Computed values

[HSE06] AlYN₂ (Pmc2₁): calculated direct band gap = 3.31 eV, volumetric mass density = 4.34 g cm⁻³, decomposition energy ΔEd (compound minus competing phases) = 231 meV per atom
[r²SCAN+rVV10, with independent particles] Cu₄BaS₄ (I4/m): extinction coefficient k of the film at 365 nm = 0.35, index of refraction of the film at 365 nm = 2.72
[Meep, on r²SCAN] FePd7 (I4/mmm): ER of the wire-grid polarizer (WGP) at 365 nm = 24.8 dB, wire-grid polarizer transmittance at 365 nm = 69 %
[r²SCAN+rVV10] La₂PbTe₄ (I4̄2d): magnetization M = 0.00 Bohr magnetons per atom
[perturbation theory (r²SCAN)] Be₃ZnTe₄ (I4̄2m), temperature: 600, bands: hse06, carriers: electrons, doping: 19: optical dielectric constant (AMSET input) = 7.2
[r²SCAN] MgLiNaCl₄ (Imma), (101) slab: IP = 6.75 eV
[r²SCAN] Nb₂NaO₄ (Imm2): volumetric mass density = 5.01 g cm⁻³, decomposition energy ΔEd (compound minus competing phases) = 107 meV per atom, cohesive energy = 6.15 eV/atom, total DOS at the Fermi energy = 0.49 per eV per atom
[Eliashberg theory (on r²SCAN's linear response, with PBEsol's spin-orbit correction)] hexagonal Ta₂N (P3̄1m): electronic heat capacity coefficient calculated with r2SCAN, after any correction for spin-orbit interaction = 3.03 mJ/(mol K²), anisotropic Eliashberg Tc (r2SCAN, with any spin-orbit correction) = 0.5 K, electron-phonon mass enhancement parameter λ = 0.42, superconducting critical temperature Tc from the isotropic Eliashberg equations = 0.5 K, intrinsic London penetration depth from r²SCAN, with any correction for spin-orbit coupling = 61 nm, r2SCAN superconducting coherence length in the clean limit, including any spin-orbit correction = 1048 nm